r2SCAN50 gives orthorhombic Mg3S2Se in #71 a calculated Eg of 5.78 eV.

BLYP predicts that rhombohedral silver hexafluoroantimonate (AgSbF6) in #148 has a calculated Eg of 1.29 eV.